First-principles data

amorphous In2O3, O atom (bonded to 4 In at 2.08 to 2.43 Å), defect-free, quenched sample 6
functional: LAK on r²SCAN geometries
remark: such values missed their lab check; a learned potential made the glass
¹⁷O quadrupole coupling constant (C_Q): 3.23 MHz

polar orthorhombic (Pca21) ZrO2 with La on 3.12% of the cation sites, Sc on 3.12% of the cation sites and compensating vacancies on 1.56% of the O sites, stress-free, one quasi-random Zr30LaScO63 cell, single domain, axis 1 the long one and 3 along the polarization as counted from fluorite
functional: DFT-HSE06
remark: not checked against measurements
d33: -1.6 pm/V
d31: -3.8 pm/V
d32: -3.2 pm/V
d15: -4.5 pm/V
d24: 6.7 pm/V
thin-film piezoelectric coefficient d33,f along c, substrate-clamped: -3.61 pm/V

cubic RuSi (space group Pm-3m), rhodium diffusing by the vacancy mechanism, replacing ruthenium, with a ruthenium-site vacancy as its partner
functional: optB86b-vdW on r²SCAN geometries
remark: not checked against measurements; an upper bound; sensitive to the numerical settings; activation energies built on it missed their lab check
E_m (3D): 3.83 eV
peak energy of the highest impurity–vacancy exchange step, measured from the most strongly bound impurity–vacancy pair: 3.00 eV

(010)-oriented β-Ga2O3 with a hydroxylated surface (terminal OH: 5.8 × 10¹⁴ cm⁻², bridging OH: 5.8 × 10¹⁴ cm⁻²), surface Ga atom (bonded to 5 O, and to F of the adsorbate; 1.9 Å below the adsorbate-free surface's top heavy atom; Ga-O 1.88 to 2.07 Å, Ga-adsorbate F 2.14 Å) beside intact adsorbed MoF6, surface concentration Γ = 0.73 nm⁻²
functional: PBEsol ΔSCF on r²SCAN+rVV10 geometries
remark: its lab check passed, but had no case like this; its calibration, in a metal, may not carry over; at best metastable, as a reacted form is lower; a bond of the surface opens
BE(Ga 2p3/2) relative to E_vac of the surface prior to adsorption (single-line experimental calibration): 1122.32 eV